First-principles data

V8C2N in C2/m by r²SCAN → cell volume per atom 11 Å^3/atom
Fe3 In1 Rh4 in P4/mmm by r²SCAN → mean Bader atomic volume of iron 10.6 Å³, mean Bader atomic volume of rhodium 16.9 Å³, mean Bader atomic volume of indium 14.1 Å³
Bi1 Ga1 H1 K1 in P3m1 by r²SCAN+rVV10 → cell volume per atom 25 Å^3/atom
Fr3 H5 Mn1 in I4/mcm by r²SCAN+rVV10 → calculated electronic band gap 2.2 eV
La2 Pd2 Pt1 in Immm by r²SCAN → (ρλ)_max (worst transport axis) 22.3 ×10⁻¹⁶ Ω m²
Fe3Co in Cmmm by r²SCAN → on-site magnetic moment m_Co 1.91 μ_B
SrMgSnSe4 in Fdd2 by r²SCAN+rVV10 shifted to the HSE06 gap → lowest photon energy with direct absorption coefficient α_dir ≥ 1 μm⁻¹ 2.89 eV, calculated absorption edge offset above E_g 0.04 eV, lowest photon energy with direct absorption coefficient α_dir ≥ 10 μm⁻¹ 3.17 eV, optical absorption coefficient for vertical transitions at a wavelength of 589 nm 0.00 per μm, theoretical maximum power conversion efficiency of a 0.5 μm thick solar cell from direct absorption 5.9 %
K3Na3CuBr8 in C2/m by r²SCAN+U+rVV10 → EFG tensor eigenvalue V_zz for Cu -12.7 ×10²¹ V/m², EFG asymmetry parameter η at the Cu site 0.01, absolute value of the nuclear quadrupole coupling constant of copper 67.7 MHz, highest Cu NQR frequency 33.9 MHz
Ba3 N7 P3 in P2/c by r²SCAN → stiffness coefficient c11 208 GPa, stiffness coefficient c12 55.7 GPa, stiffness coefficient c13 61.3 GPa, stiffness coefficient c22 144 GPa, stiffness coefficient c23 53.5 GPa, stiffness coefficient c33 185 GPa
CaNiGe2 in Cmcm by r²SCAN → bare Drude plasma energy 4.90 eV, minimum principal-axis bare plasma energy ħω_p,min 3.96 eV, lowest plasmon frequency 15.50 eV, plasmonic quality factor −ε_1/ε_2 at 633 nm 0.07, total solar absorptance of an opaque surface 45 %, light transmittance τ_v of a 10 nm layer 41 %
Cl6 Li4 Zn1 in Cc by r²SCAN → r2SCAN gap without SOC 5.72 eV
Sc5Pt2Au2 in Cmce by r²SCAN → Sc 3d PDOS at E_F (states/eV/Sc atom) 0.98, Pt 5d PDOS at E_F (states/eV/Pt atom) 0.12, Au 5d PDOS at E_F (states/eV/Au atom) 0.064
Ga6 Mg2 Y1 in P6/mmm by r²SCAN → B_0 62 GPa
Cr1 Ni1 O5 P1 in C2/c by r²SCAN+U → calculated electronic band gap 2.5 eV
Ge1 Hf1 Nb1 in I4/mmm by r²SCAN → (ρλ)_max (worst transport axis) 16.9 ×10⁻¹⁶ Ω m²
Cl6 Cu1 Rb2 Sc1 in Fm3̄m by r²SCAN+rVV10 → closest Sc–Cl contact distance 2.48 Å, closest Cu–Cl contact distance 2.50 Å, closest Rb–Cl contact distance 3.52 Å
Cd2 Fe1 O6 Pu1 in R3̄ by r²SCAN+U → mean Bader atomic volume of cadmium 15.0 Å³, mean Bader atomic volume of iron 7.5 Å³, mean Bader atomic volume of plutonium 14.4 Å³, mean Bader atomic volume of oxygen 12.6 Å³
At1 Br1 In1 in Cm by r²SCAN+rVV10 → cell volume per atom 40 Å^3/atom
Ca2LaZn2 in P4/mbm by r²SCAN → mean Bader atomic volume of calcium 17.3 Å³, mean Bader atomic volume of lanthanum 38.6 Å³, mean Bader atomic volume of zinc 35.3 Å³
K6AlP3 in P21/m by r²SCAN + SOC → VB spin splitting 0.00 meV, k-linear spin-splitting coefficient of the valence band 0.00 eV Å, energy separation of the spin-split conduction bands 0.00 meV, conduction-band spin-splitting coefficient α 0.00 eV Å
Sb5 Sm3 Ti1 in P6₃/mcm by r²SCAN+rVV10 → centroid of the occupied Sb 5p PDOS (E_F = 0) -2.78 eV
Al2 Mg1 Sr6 in Immm by r²SCAN → magnetic moment per atom 0.1 μ_B/atom
Cu1 In1 Se3 Ti1 in P2₁/m by r²SCAN → number of 3d electrons per copper atom in filled states 9.7, centroid of the occupied Cu 3d PDOS (E_F = 0) -3.00 eV, number of 5s electrons per indium atom in filled states 1.8, centroid of the occupied In 5s PDOS (E_F = 0) -3.78 eV, number of 5p electrons per indium atom in filled states 1.0, number of 3d electrons per titanium atom in filled states 2.7
Ba1 Ca2 Mo1 N4 in Pbca by r²SCAN → EFG tensor eigenvalue V_zz for Ba 8.02 ×10²¹ V/m², EFG asymmetry parameter η at the Ba site 0.95, absolute value of the nuclear quadrupole coupling constant of barium 45.8 MHz, highest Ba NQR frequency 26.1 MHz, EFG tensor eigenvalue V_zz for Mo 2.82 ×10²¹ V/m², EFG asymmetry parameter η at the Mo site 0.37